We ran DFT (PBEsol) on CsAuO (I4/mmm) and found that its elastic constant C44 is 5.46 GPa, its Poisson's ratio (Hill average) is 0.333, its longitudinal speed of sound in a polycrystal is 2.316 km/s, its transverse speed of sound in a polycrystal is 1.160 km/s and its elastic Debye temperature is 130.7 K. We ran r2SCAN meta-GGA on a neutral N interstitial in Ga7AlN5P3 (Pm) (32-atom cell) and found that its largest shift of a host atom is 0.660 Å. When AgAuAl2O4 (C2/m) is calculated with HSE06 hybrid DFT, the computed band gap is 2.09 eV. We ran DFT (PBEsol) on ScTa5Nb10C8 (Cm) (far pair) and found that its density of states within about 0.4 eV of the Fermi level is 0.527 states/eV per atom. We ran MS-PBEl on an atomically thin sheet of Sb2Te5 (C2/m) (1-layer) and found that its electron affinity is 4.24 eV. We ran DFT (PBEsol) on TlInB2O6 (R-3) and found that its hole mass (harmonic mean over directions) is 1.484 m_e and its energy of mixing from InBO3 and TlBO3 in the R-3c structure is -1.052 meV/atom. We ran r2SCAN meta-GGA on substitutional oxygen on the germanium site (O_Ge) in pyrite-type GeN2 (1 of 16 replaced) and found that its lattice constant a is 4.682 Å, its mean distance from the doped site to its 6 nearest neighbours is 2.092 Å and its change in volume per atom is 0.253 %. When a (1 1 0) slab of cubic K2GeF6 (film 5.8 angstroms in thickness) is calculated with GAM, the electron affinity is 1.90 eV. We ran r2SCAN meta-GGA on a neutral Ga interstitial in In6GaN7 (Imm2) (28-atom cell) and found that its largest shift of a host atom is 0.743 Å. We ran r2SCAN+D3(BJ)-ATM on an atomically thin sheet of ScBiTe3 (remark: doubtful) and found that its ionization potential is 6.17 eV. We ran DFT (PBEsol) on a (1 1 0) slab of Pt3Ni7 (C2/m) (film 14.0 angstroms in thickness) and found that its work function is 4.98 eV. We ran HSE12s on a (11-20) slab of CsYSnCl6 (P312) (film 10.8 angstroms in thickness) and found that its electron affinity is 2.40 eV. We ran DFT (PBEsol) on a neutral nickel antisite on the palladium site (Ni_Pd) (next to 4 Fe, 3 Ni, 3 Pd and 2 Pt) in Fe3PtPd3Ni5 (Pm) (24-atom supercell) and found that its density of states within about 0.4 eV of the Fermi level is 0.924 states/eV per atom, its spin polarisation near the Fermi level is -58.78 %, its net spin moment of the cell is 27.82 μB and its largest spin moment on one atom is 3.090 μB. When substitutional cesium on the potassium site (Cs_K) in K2Pt (Fm-3m) (1 of 16 replaced) is calculated with HSE06 hybrid DFT, the substitution energy is -0.02 eV. We ran DFT (PBEsol) on a (11-20) slab of MgLaPt2Al2 (P-3m1) (film 8.8 angstroms in thickness) and found that its work function is 4.06 eV. We ran DFT (PBEsol) on Zr6C5O (C2/m) and found that its elastic Debye temperature is 713.3 K. We ran DFT (PBEsol) on Ga3AlP2SbAs (P1) (remark: doubtful: the gap is so narrow that the bands may be inverted) and found that its electron effective mass is 0.09 m_e. When CsRbLa2O4 (P-6m2) is calculated with N12, the electron effective mass is 0.68 m_e. We ran HSE06 hybrid DFT on CaAlSiH (P3m1) and found that its computed smallest direct gap is 1.704 eV. We ran DFT (PBEsol) on a (1 0 0) slab of CrIr2Rh (I-4m2) (film 3.8 angstroms in thickness) and found that its surface energy is 3.10 J/m2. When the (11-20) surface of Ni2AuInSb (P3m1) (4.2 Å film) is calculated with DFT-LDA (remark: doubtful: it includes the strain energy of another functional's geometry), the surface energy is 1.34 J/m2. We ran DFT (PBEsol) on a (1 0 0) slab of UPS (P4/nmm) (film 11.1 angstroms in thickness) and found that its mean distance to the nearest neighbour is 2.619 Å, its distance between the film's outermost nuclei is 9.545 Å and its shortest distance between two atoms is 2.501 Å. We ran r2SCAN+rVV10 on substitutional platinum on the copper site (Pt_Cu) (site 1 of 3) in AuCu6Sn5 (P-6m2) (1 of 18 replaced) (remark: doubtful) and found that its substitution energy is -1.28 eV. When a neutral Hg vacancy (site 1 of 2) in Hg3Zn4S7 (I-4m2) (28-atom cell) is calculated with r2SCAN meta-GGA (remark: doubtful: the moment doesn't fit the electron count, so bands are partly filled on this k-mesh), the net spin moment of the cell is 1.677 μB and the largest spin moment on one atom is 0.249 μB. When NbWCo6 (Pmm2) is calculated with HSE06 hybrid DFT, the magnetic moment is 0.85 μB/atom. When substitutional cadmium on the indium site (Cd_In) (site 1 of 2) in Zr5AgIn4 (P4/mmm) (1 of 16 replaced) is calculated with r2SCAN meta-GGA, the lattice constant a is 3.140 Å, the lattice constant c is 21.76 Å, the mean distance from the doped site to its 12 nearest neighbours is 3.136 Å and the change in volume per atom is -0.114 %. When a neutral Eu vacancy in EuZn (P4/mmm) (32-atom cell, Zn-rich) is calculated with SevenNet-0 (machine-learned potential), the formation energy is 0.88 eV. We ran r2SCAN meta-GGA on Cd substituting for In in ZrAuIn (F-43m) (1 in 8) and found that its lattice constant a is 6.469 Å, its mean distance from the doped site to its 4 nearest neighbours is 2.812 Å and its change in volume per atom is 0.049 %. We ran DFT (PBEsol) on a (0 0 1) slab of RuIr (Pmma) (film 18.8 angstroms in thickness) and found that its surface energy is 3.19 J/m2. We ran PET-OMat-S (machine-learned potential) on Pt substituting for Mg in akimotoite (MgSiO3) (R-3) (1 in 8) and found that its substitution energy is 7.96 eV. When a neutral missing carbon atom (V_C) (site 2 of 2) in Zr4Nb2C3N3 (C2/m) (36-atom supercell) is calculated with DFT (PBEsol), the density of states within about 0.4 eV of the Fermi level is 0.309 states/eV per atom. We ran SevenNet-l3i5 (machine-learned potential) on a neutral missing phosphorus atom (V_P) (site 1 of 2) in Cs3KAu2P2 (Pm) (32-atom host supercell, chemical potentials taken from the elemental phases) and found that its formation energy is 1.65 eV.